Within DFT-PBEsol, cubic ReO<sub>3</sub> is found to have a phonon-limited resistivity at 300 K of 5.2 μΩ cm. Experiment gives it a resistivity of 10 μΩ cm (300 K). Within DFT-PBEsol, tantalum indium fluoride (TaInF<sub>6</sub>) (Fm-3m) is found to have a volume of 25.1 Å³/atom.